Computed values

OFR2 gives ordered Ba<sub>0.25</sub>Ca<sub>0.75</sub>Se (space group Pm-3m) an orientationally averaged effective hole mass (harmonic average) of 0.445 m0.
WC predicts that Cu<sub>2</sub>SrSiS<sub>4</sub> (space group I-42m) has an orientationally averaged effective hole mass (harmonic average) of 0.588 m0.